Within LAK, Mg$_4$Si$_3$Sr (space group P4/mmm, no. 123) is found to have a DOS within ~0.2 eV of E$_F$ of 0.060 states/eV per atom. C$_4$Pb$_4$PtSn (space group P3m1, no. 156) was studied in r2SCAN, where its DOS within ~0.2 eV of E$_F$ equals 0.460 states/eV per atom. Within SCAN, rock-salt NbC (space group Fm-3m) is found to have a DOS within ~0.2 eV of E$_F$ of 0.345 states/eV per atom and an avg. Fermi velocity v$_F$ of 8.630 10⁵ m/s. Within PBE, PtNi3AuZn3 (space group P-4m2) (-1.6% biaxial strain in the (100) plane) (remark: doubtful: the average over energy may be far from the value at the Fermi level itself, and can even change the other way) is found to have a DOS within ~0.2 eV of E$_F$ of 0.661 states/eV per atom. Within revPBE, GeMoSi$_3$W (space group Cm, no. 8) is found to have a DOS within ~0.2 eV of E$_F$ of 0.099 states/eV per atom. Within PBEsol, Hf2Au (space group I4/mmm) is found to have a DOS within ~0.2 eV of E$_F$ of 0.365 states/eV per atom and an avg. Fermi velocity v$_F$ of 4.842 10⁵ m/s. Within PBE, LuNi2B2C (space group I4/mmm) is found to have a DOS within ~0.2 eV of E$_F$ of 0.495 states/eV per atom. FeNbO$_2$Se$_2$ (space group Cmmm, no. 65) (at the lattice parameters of AlNbO$_2$Se$_2$) was studied in PBE (remark: doubtful), where its DOS within ~0.2 eV of E$_F$ equals 0.523 states/eV per atom.